Computed values

Y<sub>3</sub>Al<sub>2</sub>InN<sub>6</sub> (space group C2/m)
functional: DFT-HSE06
calculated minimum vertical band gap: 2.583 eV
harmonic mean of the directional hole effective masses: 0.556 m₀

Mg<sub>3</sub>BN<sub>3</sub> (space group P4/mmm), ε_[001] = -2.4%, uniaxial
functional: PET-OMat-S (machine-learned potential)
Tr(κ<sub>L</sub>)/3 at room temperature: 13.17 W m-1 K-1
κ<sub>L</sub> perpendicular to c at room temperature: 16.36 W m-1 K-1
lattice thermal conductivity κ<sub>L</sub> along c at room temperature: 6.787 W m-1 K-1
mean κ<sub>lat</sub> of the monoisotopic crystal at room temperature: 13.57 W m-1 K-1

Cd7S5Se2 (space group R3m)
functional: GAM
harmonic mean of the directional hole effective masses: 0.402 m₀

Ga2BSb3 (space group Imm2)
functional: DFT-PBEsol
cell volume per atom: 24.5 Å3/atom

CsKPbF6 (space group P3m1), -3% biaxial strain in the (0001) plane, other dimensions held
functional: DFT-PBEsol
strain energy: 6.498 meV atom⁻¹
average in-plane stress (tensile positive): -2.075 GPa

Pt<sub>2</sub>CdCu (space group P4mm)
functional: DFT-PBEsol
remark: without LO-TO splitting
highest-frequency Γ mode without LO–TO splitting: 213 1/cm

CdZn<sub>3</sub>STe<sub>3</sub> (space group R3m)
functional: DFT-r2SCAN
harmonic mean of the directional hole effective masses: 0.259 m₀

Li<sub>2</sub>BaBiP (space group I4mm)
functional: PET-OMat-S (machine-learned potential)
Voigt–Reuss–Hill shear modulus: 31.70 GPa
Hill-averaged Young's modulus: 73.30 GPa
C11: 84.69 GPa
C12: 16.90 GPa
C13: 4.75 GPa
C33: 97.48 GPa

Be4IrGa (space group F-43m)
functional: SevenNet-0+D3(BJ) (machine-learned potential)
longitudinal wave velocity of the polycrystalline aggregate: 5.884 km s⁻¹
S-wave velocity of the polycrystalline material: 2.918 km s⁻¹
θ<sub>D</sub> from elastic constants: 462.8 K

orthorhombic SnS (space group Pnma), (001) plane strained biaxially by -1.5%
functional: DFT-HSE06
softest optical mode frequency at q = 0 (negative if unstable): 40.78 1/cm

ZrNiAuAl (space group P-6m2)
functional: HSEsol
calculated bandgap energy: 0.00 eV

Mg<sub>2</sub>Zn<sub>3</sub>O<sub>5</sub> (space group I4/mmm), +3% biaxial strain parallel to (001), zero out-of-plane strain
functional: DFT-r2SCAN
mean distance to the closest neighbouring atom: 2.118 Å
shortest center-to-vertex distance in the Zn coordination polyhedron: 2.118 Å
longest center-to-vertex distance in the Zn coordination polyhedron: 2.189 Å

Sc2Si2O7 (space group P21/c)
functional: DFT-HSE06
calculated minimum vertical band gap: 6.933 eV

Sc<sub>2</sub>HfCu (space group P4/mmm)
functional: BEEF-vdW
N(E) within ~0.2 eV of E<sub>F</sub>: 1.109 states/eV per atom
average Fermi velocity: 2.565 10⁵ m/s
Voigt–Reuss–Hill shear modulus: 40.20 GPa
Hill-averaged Young's modulus: 103.0 GPa
C11: 141.4 GPa
C12: 38.74 GPa

MnGe (space group P2<sub>1</sub>3)
functional: PBEsol+DMFT
max. long-lived d moment (PM state): 1.844 μ_B
maximum short-time (τ = 0) d-shell moment: 2.603 μ_B
quasiparticle mass enhancement: 4.026

AuAlTe<sub>2</sub> (space group R-3m)
functional: PET-OMat-S+D3(BJ) (machine-learned potential)
remark: without LO-TO splitting
highest-frequency Γ mode without LO–TO splitting: 319 1/cm

Sb2OSe2 (space group C2/m)
functional: r2SCAN+D3(BJ)
remark: doubtful
harmonic mean of the directional hole effective masses: 0.768 m₀

YTiRuAg (space group P4mm)
functional: DFT-HSE06
N(E) within ~0.2 eV of E<sub>F</sub>: 0.638 states/eV per atom
average Fermi velocity: 3.431 10⁵ m/s

In<sub>3</sub>AlNAs<sub>3</sub> (space group Cm)
functional: r2SCAN+D3(BJ)-ATM
N(E) within ~0.2 eV of E<sub>F</sub>: 0.063 states/eV per atom

BaOs<sub>2</sub>O<sub>6</sub> (space group P-31m)
functional: BEEF-vdW
cell volume per atom: 15.7 Å3/atom

MoRuIrO<sub>6</sub> (space group P3m1)
functional: DFT-r2SCAN
enthalpy of formation: -1.14 eV per atom

GaAl5SbAs5 (space group P3m1), -3% biaxial strain in the (0001) plane
functional: SevenNet-0 (machine-learned potential)
cell volume per atom: 23.6 Å3/atom

stannite Cu<sub>2</sub>HgGeTe<sub>4</sub>
functional: DFT-r2SCAN
cell length a: 6.187 Å
cell parameter along the c axis: 11.98 Å
ρ: 6.594 g cm⁻³
mean distance to the closest neighbouring atom: 2.613 Å
observed: a = 6.114, c = 11.928 Å (tetragonal), density = 6.743 g/cm³ (tetragonal, calculated from X-ray cell)

In<sub>4</sub>AlSb<sub>2</sub>P<sub>3</sub> (space group Cm)
functional: r2SCAN+D3(BJ)
cell volume per atom: 27.6 Å3/atom